Simulation summary

## FeSrGe (space group P4/nmm)
PBEsol results
remark: not the ground state
formation energy per atom: -0.3 eV per atom

## YTaN2 (space group P63/mmc)
HSE06 results
lowest ω_opt(Γ) (< 0 if imaginary): 99.82 cm-1

## orthorhombic germanium monosulfide (space group Pnma), -0.8% uniaxial deformation along [001]
LDA results
remark: doubtful: it relaxed to a cell whose proportions differ from the given one's by over 8%
energy relative to the unstrained structure: 0.138 meV per atom
uniaxial tensile stress (negative in compression): -0.285 GPa

## TiNbAl (space group P63/mmc), +3.6% shear strain between [11-20] and [1-100]
r2SCAN results
electronic density of states near the Fermi level (within about 0.2 eV): 0.430 states/eV per atom
energy relative to the unstrained structure: 5.815 meV per atom
σ_shear: 3.057 GPa

## TiPdAl (space group P63/mmc), -1% biaxial strain in the (0001) plane
PET-OMAD-S (machine-learned potential) results
cell volume per atom: 15 Å^3/atom

## Hf4N4AtBr3 (space group Fmm2)
rVV10 results
formation energy per atom: -1.7 eV per atom

## yttrium disilicide (YSi2) (space group P6/mmm), -0.8% uniaxial deformation along [0001]
LDA results
lowest ω_opt(Γ) (< 0 if imaginary): 137.1 cm-1

## L12 Ni3Ge
MS-PBEl results
Fermi-surface average of v_F: 1.571 10⁵ m/s

## Ga4Ni3CoGe4 (space group I-42m), -2.4% uniaxial deformation along [110]
PET-OMat-S (machine-learned potential) results
cell volume per atom: 15 Å^3/atom

## BiNiBaO6 (space group P312)
MACE-MPA-0 (machine-learned potential) results
remark: without LO-TO splitting
maximum zone-center phonon frequency (no LO-TO splitting): 572 cm-1

## Ni2Rh3Ti3B (space group P-62m)
r2SCAN results
calculated density: 8.479 g/cm³
mean nearest-neighbour distance: 2.360 Å
unit-cell parameter a: 6.723 Å
c: 2.905 Å
average distance from Ti to its 13 nearest neighbors: 2.711 Å

## ordered GaP0.25As0.75 (space group Amm2)
PBEsol results
remark: without LO-TO splitting
maximum zone-center phonon frequency (no LO-TO splitting): 340 cm-1